GGA-PBE run on Ta3Nb3CN5 in Cm, -1.6% biaxial strain in the (001) plane finished: average DOS within approximately ±0.4 eV of the Fermi level = 0.262 states/eV per atom
GGA-PBEsol run on Sr₃Ru₂O₅Br₂ in I4/mmm, #139, -3% biaxial strain in the (001) plane finished: average DOS within approximately ±0.4 eV of the Fermi level = 0.560 states/eV per atom, energy relative to the unstrained structure = 10.94 meV per atom, ⟨σ∥⟩ (tension positive) = -4.177 GPa
GGA-PBE run on lanthanum rhenium oxide (La₃Re₂O₁₀) in C2/m, #12, -1.5% biaxial strain in the (001) plane (remark: doubtful: the average over energy may be far from the value at the Fermi level itself, and can even change the other way) finished: average DOS within approximately ±0.4 eV of the Fermi level = 0.189 states/eV per atom
PBE+D3(BJ) run on ordered W₀.₇₅Mo₀.₂₅Te₂ in Pm, #6 finished: average DOS within approximately ±0.4 eV of the Fermi level = 0.316 states/eV per atom
AM05 run on ruthenium tantalum oxide (RuTa₃O₈) in R3̄, #148, on the lattice of RuIr3O8 (remark: doubtful: the average over energy may be far from the value at the Fermi level itself, and can even change the other way) finished: average DOS within approximately ±0.4 eV of the Fermi level = 0.368 states/eV per atom
PBEsol+D3(BJ) run on SnSi₅C₃Ge₃ in P3m1, #156 finished: average DOS within approximately ±0.4 eV of the Fermi level = 0.135 states/eV per atom
r2SCAN+D4 run on copper indium aluminum oxide (Cu₂InAlO₅) in P6₃/mmc, #194 finished: average DOS within approximately ±0.4 eV of the Fermi level = 0.354 states/eV per atom, spin polarization near the Fermi level = -87.13 %, largest local magnetic moment (spin contribution) = 0.660 Bohr magnetons
SCAN run on PbSi₅C₃Ge₃ in P3m1, #156 (remark: doubtful) finished: average DOS within approximately ±0.4 eV of the Fermi level = 0.253 states/eV per atom
GGA-PBE run on Mg14AlGa in P-6m2 finished: average DOS within approximately ±0.4 eV of the Fermi level = 0.399 states/eV per atom
DFT-LDA run on La3Ti2AlO9 in P4/mmm, -1% biaxial strain in the (100) plane finished: average DOS within approximately ±0.4 eV of the Fermi level = 0.258 states/eV per atom
GGA-PBEsol run on TaVO5 in Cmmm, on the lattice of TaNbO5 finished: average DOS within approximately ±0.4 eV of the Fermi level = 0.210 states/eV per atom
DFT-LDA run on InB₅As₆ in Amm2, #38, at 3 GPa finished: average DOS within approximately ±0.4 eV of the Fermi level = 0.119 states/eV per atom